Compound; System; Theory; Angle between the Si–F and Si–I bonds [deg]; I–Si–I angle [deg]
gaseous SiFBrI2; name: bromofluorodiiodosilane; ωB97X-D3(BJ); 108; 111